When the (1 1 0) facet of stannite-type ZnCu2SiTe4 (ZnSiTe2-terminated, with Cu2Te2 beneath) is calculated with r2SCAN+rVV10, the E_vac − EF is 5.01 eV.
When the (1 0 1) facet of In4IrBa (Pmma) (In-terminated, with Ba beneath) is calculated with r²SCAN, the E_vac − EF is 3.55 eV.
We ran r²SCAN on the (1 1 0) facet of CrTi4Si3 (I4/mcm) (Cr2Si2-terminated, with 2 Ti beneath) and found that its E_vac − EF is 4.80 eV.
When the (1 1 0) facet of Ir3Ge (I4/mcm) (Ir-terminated, with 2 Ir beneath) is calculated with r²SCAN, the E_vac − EF is 5.30 eV.
We ran r²SCAN on the (10-10) facet of Co3TbB2 (P6/mmm) (TbCo-terminated, with B beneath) and found that its E_vac − EF is 3.85 eV.
When the (0001) facet of Ir2Ni3 (R-3m) (Ir-terminated, with Ni and Ir beneath) is calculated with r²SCAN, the E_vac − EF is 5.58 eV.
We ran r²SCAN on the (0001) facet of Zr5Si3N (P63/mcm) (terminated by a half-occupied layer of Zr2N, with Zr3Si3 beneath) and found that its E_vac − EF is 3.24 eV.
We ran r²SCAN on the (1 0 1) facet of Rh2NdP2 (P4/nmm) (P-terminated, with Rh beneath) and found that its E_vac − EF is 4.43 eV.
When the (1 1 1) facet of B2 HgHo (Ho-terminated, with Hg beneath) is calculated with r²SCAN, the E_vac − EF is 2.73 eV.
When the (1 1 0) facet of T2-phase Ta5GeB2 (terminated by a half-occupied layer of Ta, with Ta2Ge2 beneath) is calculated with r²SCAN, the E_vac − EF is 4.00 eV.
When the (0 0 1) facet of Pb2Zr6O (P4/mnc) (Zr4O-terminated, with Zr2Pb2 beneath) is calculated with r²SCAN, the E_vac − EF is 3.82 eV.
We ran r²SCAN on the (111) surface of MgPdAgGa (F-43m) (ending in half a plane of Ag over Ga) and found that its E_vac − EF is 4.32 eV.
When the (1 1 1) facet of Heusler MnNi2Sb (terminated by a half-occupied layer of Sb, with Ni beneath) is calculated with r²SCAN, the E_vac − EF is 4.85 eV.
When the (001) surface of WGe2 (Pnma) (ending in Ge over Ge) is calculated with r²SCAN, the E_vac − EF is 4.72 eV.
When the (110) surface of YbRh (Pm-3m) (ending in YbRh over YbRh) is calculated with r²SCAN, the E_vac − EF is 3.46 eV.
When the (2 1 0) facet of FeB-type PtY (Pnma) (Pt-terminated, with Y beneath) is calculated with r²SCAN, the E_vac − EF is 3.39 eV.
When the (0 1 1) facet of ZnLa3O (Imma) (O-terminated, with La beneath) is calculated with r2SCAN+rVV10, the E_vac − EF is 3.12 eV.
We ran r²SCAN on the (0001) surface of LaZnSn (P63/mmc) (ending in La over Zn) and found that its E_vac − EF is 3.00 eV.
We ran r²SCAN on the (1 1 1) facet of PtFe3 (Fm-3m) (terminated by a half-occupied layer of Fe, with Fe and Pt beneath) and found that its E_vac − EF is 3.96 eV.
When the (1 0 0) facet of niobium trisulfide-HP (S-terminated, with S, Nb, S, S, S, S and Nb beneath) is calculated with r2SCAN+rVV10, the E_vac − EF is 4.71 eV.
We ran r²SCAN on the (101) surface of WBe12 (I4/mmm) (ending in Be over 4 Be) and found that its E_vac − EF is 4.77 eV.
We ran r²SCAN on the (1 0 0) facet of Ni2GeSi (P21/m) (terminated by a half-occupied layer of Ni, with Si beneath) and found that its E_vac − EF is 4.56 eV.
We ran r²SCAN on the (1 0 0) facet of PtFe4 (I4/m) (Fe-terminated, with Fe and Pt beneath) and found that its E_vac − EF is 4.24 eV.
When the (1 0 1) facet of RuV2 (I4/mmm) (V-terminated, with Ru beneath) is calculated with r²SCAN, the E_vac − EF is 3.70 eV.